We ran r²SCAN on calcium rhodium titanium oxide (Ca₂RhTiO₆) (P2₁/c, no. 14) and found that its mean onsite force constant of the calcium atoms is 110 N/m, its mean onsite force constant of the rhodium atoms is 540 N/m, its mean onsite force constant of the titanium atoms is 214 N/m and its mean onsite force constant of the oxygen atoms is 175 N/m.

We ran r²SCAN on gold iridium sulfide (AuIrS₂) (R-3m, no. 166) and found that its mean onsite force constant of the gold atoms is 117 N/m, its mean onsite force constant of the iridium atoms is 361 N/m and its mean onsite force constant of the sulfur atoms is 254 N/m.

We ran r²SCAN on cesium sodium titanium oxide (CsNaTiO₃) (Cmcm, no. 63) and found that its mean onsite force constant of the cesium atoms is 58 N/m, its mean onsite force constant of the sodium atoms is 54 N/m, its mean onsite force constant of the titanium atoms is 461 N/m and its mean onsite force constant of the oxygen atoms is 184 N/m.

When SrCu2F8 (I-4) is calculated with r²SCAN, the mean onsite force constant of the strontium atoms is 89 N/m, the mean onsite force constant of the copper atoms is 539 N/m and the mean onsite force constant of the fluorine atoms is 153 N/m.

We ran r²SCAN on half-Heusler MgPtSb and found that its mean onsite force constant of the magnesium atoms is 80 N/m, its mean onsite force constant of the platinum atoms is 112 N/m and its mean onsite force constant of the antimony atoms is 133 N/m.

When barium calcium titanium hydride (BaCa₂Ti₂H₁₄) (I4/mmm, no. 139) is calculated with r²SCAN, the mean onsite force constant of the barium atoms is 72 N/m, the mean onsite force constant of the calcium atoms is 92 N/m, the mean onsite force constant of the titanium atoms is 454 N/m and the mean onsite force constant of the hydrogen atoms is 67 N/m.

We ran r²SCAN on platinum tin selenide (PtSnSe) (Pca2₁, no. 29) and found that its mean onsite force constant of the platinum atoms is 206 N/m, its mean onsite force constant of the tin atoms is 177 N/m and its mean onsite force constant of the selenium atoms is 150 N/m.

When potassium bismuth tungsten oxide (KBiW₂O₈) (C2/c, no. 15) is calculated with r²SCAN, the mean onsite force constant of the potassium atoms is 29 N/m, the mean onsite force constant of the bismuth atoms is 152 N/m, the mean onsite force constant of the tungsten atoms is 796 N/m and the mean onsite force constant of the oxygen atoms is 240 N/m.